First-principles data

ωB97M-V//ωB97X-D3(BJ) run on gas-phase dissociative electron attachment e⁻ + Si(tBu)F3 → SiF3 + tBu⁻ (remark: not checked against measurements) finished: minimum energy thermochemically required for the reaction at 0 K = 4.13 eV
DFT (r2SCAN) run on bixbyite In2O3, interstitial N (N_i), ground-state structure at each charge state q (remark: the supercell may bias an open shell's anisotropy; not checked against measurements) finished: minimum dE_f/dε over defect orientations for biaxial tensile strain in the (001) plane, q = +1, EF at the VBM = -130 meV/%, largest (most positive) strain derivative of the formation energy among defect orientations, (001) biaxial tension, charge state +1, Fermi level at the valence band maximum = -87 meV/%, dE_f/dε for uniaxial stress ∥ [110] (ε > 0 in tension, q = +1, EF = E_VBM, min. over orientations) = -87 meV/%, maximum strain derivative of the defect formation energy over orientations, uniaxial tension along [110], charge state +1, Fermi level at the VBM = -1 meV/%
hybrid DFT (HSE06) run on zinc-blende CdS [F-43m, No. 216], interstitial O (O_i) (remark: a lower state may be missing; this method missed its lab check) finished: (0/+1) defect level above the top of the valence band = 0.69 eV, (0/+1) defect level below the bottom of the conduction band = 1.42 eV
hybrid DFT (HSE06) run on Si, substitutional Zn dopant (Zn_Si), charge 0, spin 1, about C3v symmetry, nucleus: Si with 4 Si at 2.35 to 2.36 Å, 6.01 Å from the atom with the most spin, mean of 3 alike (remark: the ground state is unsure; sensitive to the k-mesh) finished: Voronoi spin population of the atom = 0.022 electrons, PAW-sphere s spin population of the atom = 0.001 electrons, p contribution to the site's PAW-sphere spin magnetisation = 0.010 electrons, d-projected spin magnetization within the atom's PAW sphere = 0.001 electrons
ωB97M-V//ωB97X-D3(BJ) run on gaseous MoCl4(NMe2)⁺, singlet, cation of: tetrachloro(dimethylamido)molybdenum finished: singlet–triplet splitting ΔEST (triplet minus singlet, no ZPE) = 0.24 eV
RPBE run on Σ31 (651)[-111] symmetric tilt grain boundary in CsCl-type IrAl (remark: not checked against measurements) finished: grain boundary formation energy = 1.084 J/m2
DFT (r2SCAN) run on cubic TaC [Fm-3m, No. 225], Zn-for-C substitution (Zn_C), Δμi ≤ 0 and vacancy E_f ≥ 0 as the only bounds on the rich limits, no limits from other compounds (remark: not checked against measurements) finished: solution energy of Zn under Ta-rich conditions, relative to bulk Zn = 3.71 eV, solution energy of Zn under C-rich conditions, relative to bulk Zn = 4.34 eV
transition-state theory on r²SCAN+rVV10 run on amorphous Si3N4 film surface with NH2 and NH site densities of 4.3 and 4.3 nm⁻², respectively, reaction FC6H4NH2 → C6H5FN* + H* (by N-H scission, opening one of the surface's Si-N bonds), supercell area 1.16 nm², p_gas = 10 Pa (remark: this method missed its lab check on sticking probabilities; a lower path may exist; its edge-sharing tetrahedra may be unusually reactive; one patch of a glass that a learned potential made; the slab has a lower form) finished: log10 of the rate constant of the reverse reaction in s⁻¹ at 250 °C = 0.1
r²SCAN with HSE06 band edges run on monoclinic InAl7N8 [Cm, No. 8], Ga-for-In substitution (Ga_In), ordered alloy, chemical potentials referenced to the elemental phases (remark: not checked against measurements) finished: formation energy ΔEf with the Fermi level at the center of the bandgap = -1.82 eV, equilibrium charge state for a mid-gap Fermi level = 0.00 e
ωB97X-D3(BJ) run on gaseous GaHCl2, name: dichlorohydridogallium finished: net Hirshfeld charge on the Ga atom = 0.50 e, net Hirshfeld charge on the H atom = -0.08 e, Hirshfeld partial charge on each chlorine atom = -0.21 e
LAK on r²SCAN geometries run on non-crystalline In-Ga oxide of metal composition In:Ga = 1:1, In atom (bonded to 6 O; 3.80 Å from the defect) at an O vacancy holding one H (charge +1; as H on metal; the missing O was bonded to 3 In and 1 Ga; nearest metals Ga at 1.8 Å, In at 2.3 Å, In at 2.4 Å, Ga at 3.2 Å and In at 3.3 Å) (remark: such values missed their lab check, which had only other elements; a learned potential made the glass) finished: ¹¹⁵In quadrupolar coupling constant C_Q = -196 MHz
HSE06-D3(BJ)//r²SCAN+rVV10 run on α-cristobalite SiO2(101) with 4.9 single silanols per nm², etch step (*O)Si(OH)3 + HCOOH(g) → *OH + Si(OCHO)(OH)3(g) (HCOOH breaking the last Si-O back bond; once the site has reacted with 2 H2O), 1.63 nm² cell finished: lowest unoccupied energy level of the slab relative to vacuum after the reaction step and removal of any gaseous product = -1.34 eV
DFT-PBEsol run on BaCeO3 in its perovskite form, relaxed to zero stress, Pnma symmetry, referred to the pseudocubic cell with a ≤ b ≤ c (remark: the same calculation in PBEsol on the r2SCAN+rVV10 structure missed its lab check) finished: a-axis high-frequency permittivity ε∞ = 5.41, electronic dielectric constant ε∞ along b = 5.47, ε^∞_cc = 5.47
r²SCAN with a full core hole run on non-crystalline In-Zn oxide of metal composition In:Zn = 1:1, O atom (neighbours Zn at 2.04 Å (which has 4 O), Zn at 2.07 Å (4 O), In at 2.15 Å (5 O), In at 2.21 Å (6 O); 2.74 Å from the defect) at an O vacancy (charge 0; the missing O was bonded to 2 In and 2 Zn; nearest metals Zn at 1.6 Å, In at 2.0 Å, Zn at 2.1 Å, In at 2.3 Å and Zn at 3.4 Å), smeared by 1 eV, energy axis anchored to the peak position measured for ZnO (remark: such values missed their lab check; a learned potential made the glass; it may ionize in a larger cell) finished: O K-edge absorption threshold (taken at a cross-section of 0.25 Mb) = 531.31 eV, absorption-weighted mean photon energy ⟨E⟩ at the O K edge from 528 to 548 eV = 538.22 eV, O K-edge XAS peak position (1st of 2 peaks) = 533.2 eV, absorption peak position E_peak at the O K edge (peak 2 of 2) = 537.2 eV
DFT (r2SCAN) run on zinc blende Al0.67Sc0.33N co-doped with 2.08% Mg and 2.08% Hf on the cation sites, σ = 0, single SQS configuration, Al30Sc16HfMgN48 (remark: not checked against measurements) finished: E − Ewz = 115.7 meV per formula unit
HSE06 on r²SCAN geometries (VASP) run on cubic GaAs [F-43m, No. 216], Be solute atom at an Ga lattice site, coherent TB on (111),, polar rotation twin boundary, defect charge -1, with respect to the same defect in the bulk on the lower-energy side (remark: not checked against measurements; uncertain by about 0.005 eV from the potential step across the fault) finished: E_site (hexagonal stacking, 1.2 Å from the fault midplane toward the anion face) = 0.028 eV, site energy ΔE in a cubic stacking environment, 2.0 Å from the centre of the planar defect towards the cation-terminated face = 0.013 eV, site energy E_site in cubic (ABC) stacking at a distance of 4.5 Å from the central plane of the fault in the anion-face direction = -0.001 eV
ωB97M-V//ωB97X-D3(BJ) run on gas-phase dissociative electron attachment e⁻ + Si(O)MeF → SiMeF + O⁻ (remark: not checked against measurements) finished: minimum energy thermochemically required for the reaction at 0 K = 4.66 eV
LAK on r²SCAN geometries run on amorphous In-Zn oxide (In:Zn = 2:1), Zn atom (bonded to 4 O at 1.93 to 1.98 Å), defect-free, quenched sample 2 (remark: such values missed their lab check; a learned potential made the glass) finished: ⁶⁷Zn quadrupole coupling constant (C_Q) = 12.3 MHz
HISS run on W_Ga defect near the interface between amorphous HfO2 and the amorphous InGa3Zn2O8 beneath it, 1.5 Å deep in a-InGa3Zn2O8, measured from interface 1 (remark: one site in one model; one charge is only metastable; the glass itself may hold the carrier; the same calculation in HSE06 missed its lab check) finished: ε(+1/0) − E_VBM, a-InGa3Zn2O8 = 4.18 eV
transition-state theory on HSE06-D3(BJ)//r²SCAN+rVV10 run on amorphous MoO3 with 4.1 × 10¹⁴ OH/cm² (model of Mo native oxide), dichlorobis(cyclopentadienyl)hafnium adsorbed, supercell area of 1.46 nm² (remark: not checked against measurements; one patch of a glass that a learned potential made) finished: activation energy for molecular desorption from the Arrhenius equation at 250 °C = 0.65 eV, base-10 logarithm of the rate constant for desorption of the intact molecule in s⁻¹ at 150 °C = 10.6, base-10 logarithm of the rate constant for desorption of the intact molecule in s⁻¹ at 250 °C = 12.1
CCSD(T)//ωB97X-D3(BJ) run on gaseous FeBr, name: iron monobromide (remark: not checked against measurements; a ground state's spin is unsure) finished: IE_v = 8.04 eV, IE_ad = 7.90 eV, EA (vertical) = 1.66 eV, adiabatic EA = 1.71 eV
RPBE run on the Σ77 (8-23)[11-2] symmetric tilt grain boundary in bcc W (remark: not checked against measurements) finished: work of separation, W_sep = 4.53 J/m2
DFT (r2SCAN) run on interstitial C at the asymmetric 35.4° grain boundary (1 -4 1)/(-11 -4 5) (Σ27) in bcc Mo, site ranked 50 of 67 from the most stable by a learned potential, 0.79 solute atoms per nm² (remark: not checked against measurements) finished: segregation energy vs. lowest-energy bulk site in Mo (E_seg < 0: bound) = -0.32 eV
r²SCAN+rVV10 run on AlCl3/α-Al2O3(0001), hydroxylated (terminal OH: 5.1 nm⁻², bridging OH: 5.1 nm⁻²), 0.73 intact molecules per nm² (remark: not checked against measurements; a bond of the surface opens) finished: Ead referenced to 0.5 Al2Cl6 = -1.94 eV